According to r2SCAN, Au4InGeSb2 (space group Fmmm, #69) has an optical dielectric constant (real part, 633 nm) of -26 and an imaginary relative permittivity (2nk) at 633 nm of 30.